Co4PtAl5 (P4/mmm) (+1.6% biaxial strain in the (001) plane, other dimensions held) was studied in r2SCAN, where its density of states within about 0.2 eV of the Fermi level equals 0.351 states/eV per atom and its mean in-plane stress, positive in tension equals 6.768 GPa.
SnCd2S2Se (I4mm) ((110) plane strained biaxially by +1.5%) was studied in PBEsol, where its density of states within about 0.2 eV of the Fermi level equals 0.172 states/eV per atom, its energy relative to the unstrained cell equals 3.707 meV/atom and its mean in-plane stress, positive in tension equals 1.889 GPa.